Simulation summary

the reaction O2* → 2 O* on W(110) | optB88-vdW//rev-vdW-DF2 (remark: the same calculation in rev-vdW-DF2 missed its lab check; it probably has a faster way to split; the saddle is mainly another motion than the bond's breaking) | activation energy from the adsorbed reactant: 0.10 eV | saddle-point energy with respect to the gaseous reactant: -1.55 eV